Calculated properties

Within HSE06, BC2N (Pmm2) is found to have a calculated band-gap energy of 2.8 eV. Measurements on BC2N (phase not stated) find a band gap of 2.0 eV.

NaCdSb (Pnma) was studied in HSE06, where its calculated band-gap energy equals 0.6 eV.